Computed values

* Br-doped 2H-MoTe2 (P63/mmc) with 2.08% of Te sites substituted (5.4×10²⁰ cm⁻³), bulk layered crystal, periodic array of neutral dopants, at the undoped r2SCAN+rVV10 lattice, site symmetry m: r2SCAN+rVV10 (remark: not checked against measurements; another form is close in energy, and other methods may prefer it) mean linear eigenstrain of the cell -0.016 %, lattice strain parallel to c on releasing the cell constraint -0.096 %, relative linear expansion perpendicular to c expected on cell optimization 0.024 %, linear lattice strain per unit dopant concentration -0.30 Å^3, calculated lattice-strain contribution to the doping-induced band gap change -0.006 eV
* P-4m2 Si3Ge with 3.8×10²⁰ Bi atoms/cm³ occupying 3.12% of the Ge positions, ordered alloy, periodic array of neutral dopants, at the undoped r2SCAN lattice: r²SCAN (remark: not checked against measurements; rough, as the carriers share unlike valleys) mean linear eigenstrain of the cell 0.149 %, lattice strain parallel to c on releasing the cell constraint 0.242 %, relative linear expansion perpendicular to c expected on cell optimization 0.103 %, linear lattice strain per unit dopant concentration 3.96 Å^3, calculated lattice-strain contribution to the doping-induced band gap change 0.003 eV